First-principles data

Ba₃NF₃ (space group P2₁/m)
functional: DFT (r2SCAN)
rms displacement along one axis at 298 K (Ba): 0.107 Å
rms displacement along one axis at 298 K (N): 0.129 Å
rms displacement along one axis at 298 K (F): 0.132 Å